We ran PET-OMAD-S (machine-learned potential) on tetragonal K2CdSiSe4 in I-4 (remark: without LO-TO splitting) and found that its highest optical phonon frequency at Γ is 406 cm^-1. We ran MS2 on TiSi3C4 in P-4m2 (remark: doubtful: it includes the strain energy of another functional's geometry) and found that its E_f is -0.1 eV per atom. When B20 CoGe is calculated with rev-vdW-DF2, the arithmetic mean of the Voigt and Reuss shear moduli is 75.82 GPa, the polycrystalline Young's modulus (Hill) is 196.6 GPa, the elastic stiffness c11 is 244.1 GPa, the elastic stiffness c12 is 119.7 GPa and the elastic stiffness c44 is 86.54 GPa. We ran GGA-PBEsol on trigonal AgIn in P3m1 (+1.6% strain along the [0001] axis, no transverse cell relaxation) and found that its computed band gap Eg is 0.0 eV.